r²SCAN+rVV10 gives RbAgC2(110) surface (space group No. 123) (12.6 Å thick) an electron affinity of 2.35 eV.
HSEsol+SOC predicts that ordered In0.25Ga0.75P0.25As0.75(11-20) surface (space group No. 160) (6.1 Å thick) has an electron affinity of 4.62 eV.
hybrid DFT (HSE06) predicts that a sheet of Ge2SeTe (space group Pmc21) (1 layer) has an electron affinity of 3.21 eV.
DFT-LDA gives Cs2PbF2Cl2(100) surface (space group No. 139) (4.9 Å thick) an electron affinity of 1.61 eV.
DFT (r2SCAN) predicts that rutile stannic oxide(101) surface (space group No. 136) (5.3 Å thick) has an electron affinity of 6.14 eV. As measured, SnO2 (P42/mnm) has an electron affinity of 4.8 eV.
hybrid DFT (HSE06) gives Ba2MgP2(100) surface (space group No. 36) (8.9 Å thick) an electron affinity of 2.29 eV.
DFT (r2SCAN) predicts that a sheet of RhTeBr (space group P3m1) (1 layer) (remark: doubtful) has an electron affinity of 3.91 eV.
optB88-vdW predicts that BaCaZnP2(100) surface (space group No. 36) (4.2 Å thick) has an electron affinity of 1.78 eV.
hybrid DFT (HSE06) predicts that the (100) surface of Ba4SbTe2Br (space group I4/mmm) (3.4 Å film) has an electron affinity of 1.99 eV.
AM05 predicts that the (110) surface of ZrGeO4 (space group I41/amd) (9.5 Å film) has an electron affinity of 3.80 eV.
DFT-LDA predicts that the (100) surface of Mg2CdZnO4 (space group I-42m) (11.8 Å film) has an electron affinity of 6.17 eV.
TPSS predicts that an isolated sheet of In2S3 (indium sulphide) (space group No. 8) (3L) (remark: doubtful) has an electron affinity of 4.93 eV.
hybrid DFT (HSE06) predicts that the (001) surface of PbZrO3 (space group P21/c) (11.3 Å film) has an electron affinity of 2.11 eV.
TASK predicts that LaGaSe2(001) surface (space group No. 63) (8.4 Å thick) has an electron affinity of 3.36 eV.
DFT (PBEsol) gives the (100) surface of RbAgO2 (space group Cmcm) (11.6 Å film) an electron affinity of 3.36 eV.
DFT (r2SCAN) gives the (11-20) facet of SrTiO3 (strontium titanium oxide) (space group No. 148) (8.0 Å thick) an electron affinity of 2.14 eV. Measurements on SrTiO3 (Pm-3m) find an electron affinity of 3.9 eV.
r²SCAN+D3(BJ) gives a sheet of In5GaTeSe5 (space group Cm) (1 layer) (remark: doubtful) an electron affinity of 4.15 eV.
r²SCAN+D3(BJ)-ATM predicts that an isolated sheet of ordered GaTe0.25Se0.25S0.5 (space group No. 6) (3L) (remark: doubtful) has an electron affinity of 3.65 eV.
DFT-LDA gives ScGa2N3(110) surface (space group No. 36) (9.7 Å thick) an electron affinity of 2.94 eV.
hybrid DFT (HSE06) predicts that the (010) surface of K2AuAgO4 (space group Amm2) (10.7 Å film) has an electron affinity of 3.17 eV.
DFT (PBEsol) predicts that the (010) surface of Ga3Al2P4Sb (space group Cm) (3.9 Å film) has an electron affinity of 3.81 eV.
r²SCAN+rVV10 gives a sheet of Sn2NiF6 (space group P-3) (1 layer) an electron affinity of 3.98 eV.
HSE06+D3 gives an isolated sheet of orange mercury(II) iodide (space group No. 141) (thickness 1 layer) an electron affinity of 4.14 eV.
SG4 gives RbZnP(11-20) surface (space group No. 187) (12.2 Å thick) an electron affinity of 1.97 eV.